We ran RPBE on an ultrathin sheet of Fe2AsPTe6 (remark: doubtful: it includes the strain energy of another functional's geometry) and found that its energy of mixing from FePTe3 and FeAsTe3 as such sheets is 4.460 meV/atom.